With SCAN+rVV10, we obtain for TaHfW4Mo2 (P-4m2) a N(E) within ~0.2 eV of E_F of 0.549 states/eV per atom.

With r2SCAN, we obtain for rock-salt HfN (Fm-3m) (+1.8% shear strain between [110] and [001]) a N(E) within ~0.2 eV of E_F of 0.295 states/eV per atom, an avg. Fermi velocity v_F of 11.11 10⁵ m/s, an E_strain of 1.406 meV atom⁻¹ and a tangential stress of 2.156 GPa.

Calculations on Li6Ag2B (Fm-3m) with r2SCAN yield a N(E) within ~0.2 eV of E_F of 0.398 states/eV per atom.

Calculations on WNb2VC4 (Pmm2) with HSE06 yield a N(E) within ~0.2 eV of E_F of 0.523 states/eV per atom.

With HSE06, we obtain for TaWCN (Pmn21) a N(E) within ~0.2 eV of E_F of 0.159 states/eV per atom.

Calculations on SrAlSi (I41md) (on the lattice of SrGaSi) with LDA yield a N(E) within ~0.2 eV of E_F of 0.432 states/eV per atom.

Calculations on Hf2GaN (P63/mmc) (+0.5% uniaxial strain along [1-100]) with r2SCAN yield a N(E) within ~0.2 eV of E_F of 0.288 states/eV per atom, an E_strain of 0.296 meV atom⁻¹ and a σ (uniaxial, tension positive) of 1.290 GPa.

Calculations on Pd5Sn (R32) with PBEsol yield a N(E) within ~0.2 eV of E_F of 0.639 states/eV per atom, a G_Hill of 51.84 GPa, a Young's modulus (Voigt–Reuss–Hill average) of 142.4 GPa, a C11 of 271.3 GPa, a C12 of 167.1 GPa and a C13 of 131.4 GPa.

Calculations on Cu3Ni4Ge2 (P-3m1) with MS0 yield a N(E) within ~0.2 eV of E_F of 0.547 states/eV per atom.

With rev-vdW-DF2, we obtain for Sr3CdIn2 (P4/mmm) a N(E) within ~0.2 eV of E_F of 0.636 states/eV per atom.

With AM05, we obtain for SnAuAgIn (I-4m2) a N(E) within ~0.2 eV of E_F of 0.366 states/eV per atom.

Calculations on NbMo5 (P4/mmm) with MS-PBEl yield a N(E) within ~0.2 eV of E_F of 0.554 states/eV per atom.

Calculations on Ti3Mo2Al (P4/mmm) with r2SCAN yield a N(E) within ~0.2 eV of E_F of 0.931 states/eV per atom, a Drude ħω_p (rms average over x, y and z) of 5.156 eV, an unscreened plasma energy in the basal plane of 6.003 eV, a c-axis Drude plasma frequency of 2.771 eV, a direction-averaged ρλ of 8.302 10⁻¹⁶ Ω m² and a product of resistivity and electron mean free path in the ab plane of 6.073 10⁻¹⁶ Ω m².

Calculations on PtSeTe (P-3m1) with HSE06+D3(BJ) yield a N(E) within ~0.2 eV of E_F of 0.279 states/eV per atom.

Calculations on ScRuGa (Cmcm) with r2SCAN+SOC yield a N(E) within ~0.2 eV of E_F of 0.310 states/eV per atom.

With PBEsol, we obtain for AuPbSb (F-43m) a N(E) within ~0.2 eV of E_F of 0.308 states/eV per atom, an avg. Fermi velocity v_F of 7.292 10⁵ m/s, a G_Hill of 14.28 GPa, a Young's modulus (Voigt–Reuss–Hill average) of 40.20 GPa, a C11 of 112.4 GPa and a C12 of 53.04 GPa.

With SCAN, we obtain for Ba2CuSi (R3m) a N(E) within ~0.2 eV of E_F of 0.625 states/eV per atom and an avg. Fermi velocity v_F of 3.152 10⁵ m/s.

With PBEsol, we obtain for TiCu2Ga (P63/mmc) a N(E) within ~0.2 eV of E_F of 0.473 states/eV per atom, a G_Hill of 69.29 GPa, a Young's modulus (Voigt–Reuss–Hill average) of 179.7 GPa, a C11 of 247.5 GPa, a C12 of 121.4 GPa and a C13 of 81.26 GPa.

Calculations on Li2PdF3Br (Amm2) with OFR2 yield a N(E) within ~0.2 eV of E_F of 0.425 states/eV per atom.

With PBEsol, we obtain for B3AlN3As (Cm) a N(E) within ~0.2 eV of E_F of 0.052 states/eV per atom, a G_Hill of 153.6 GPa, a Young's modulus (Voigt–Reuss–Hill average) of 376.3 GPa, a Poisson's ratio ν_H in the Hill approximation of 0.225, a Vickers hardness (empirical model) of 23.19 GPa and a polycrystalline P-wave velocity of 10.16 km s⁻¹.

Calculations on Sn4GePb3 (Pmm2) with r2SCAN+SOC yield a N(E) within ~0.2 eV of E_F of 0.144 states/eV per atom.

With r2SCAN+SOC, we obtain for AgNi (Pm-3m) a N(E) within ~0.2 eV of E_F of 1.239 states/eV per atom, a largest single-site spin moment (m_max) of 0.378 Bohr magnetons and a largest absolute orbital contribution to an atom's magnetic moment of 0.048 Bohr magnetons.

Calculations on GeSbTe3 (R3m) (-1.6% uniaxial strain along [1-100]) with HSE06 yield a N(E) within ~0.2 eV of E_F of 0.467 states/eV per atom.

Calculations on MgPbSi2Sb4 (I-4) (on the lattice of MgCdSi2Sb4) with TASK yield a N(E) within ~0.2 eV of E_F of 0.106 states/eV per atom.

Calculations on Hf3FeAl4 (P4/mmm) with MS-B86bl yield a N(E) within ~0.2 eV of E_F of 0.561 states/eV per atom.

With rev-vdW-DF2, we obtain for rock-salt NbC (+5.4% shear strain between [110] and [001]) a N(E) within ~0.2 eV of E_F of 0.374 states/eV per atom, an avg. Fermi velocity v_F of 7.827 10⁵ m/s, an E_strain of 16.83 meV atom⁻¹ and a tangential stress of 8.946 GPa.

Calculations on Sc3N2 (P-3m1) (+1% biaxial strain in the (0001) plane) with WC yield a N(E) within ~0.2 eV of E_F of 0.322 states/eV per atom.

Calculations on Ni5Cu (P4/mmm) (on the lattice of Ni5Ag) with PBEsol yield a N(E) within ~0.2 eV of E_F of 1.606 states/eV per atom, a spin polarization ratio near the Fermi energy of -76.04 % and a largest single-site spin moment (m_max) of 0.705 Bohr magnetons.

Calculations on MoPt2-type VPt2 (+1% biaxial strain in the (001) plane) with WC yield a N(E) within ~0.2 eV of E_F of 0.726 states/eV per atom and an avg. Fermi velocity v_F of 4.427 10⁵ m/s.

Calculations on NbMoS3Se (P3m1) (-1.5% uniaxial strain along [11-20]) with rVV10 yield a N(E) within ~0.2 eV of E_F of 0.517 states/eV per atom, an E_strain of 2.189 meV atom⁻¹ and a σ (uniaxial, tension positive) of -2.443 GPa.

With HSE06, we obtain for InGa2Se2 (Cm) (on the lattice of InGa2Te2) a N(E) within ~0.2 eV of E_F of 0.232 states/eV per atom.

With HISS, we obtain for AgSnSb2 (Cmmm) (remark: doubtful) a N(E) within ~0.2 eV of E_F of 0.377 states/eV per atom.